Computed values

| crystal | space group | system | functional | result |
|---|---|---|---|---|
| La1 Si2 Y1 | Amm2 | on the lattice of CaLaSi2 | HSE06 | DOS within ~0.2 eV of E_F 0.555 states/eV per atom; mean carrier speed at the Fermi energy 3.719 10⁵ m/s |
| Al5 Ta1 Ti4 | P4/mmm | - | PBEsol | resistivity ρ at 300 K 22 μΩ cm |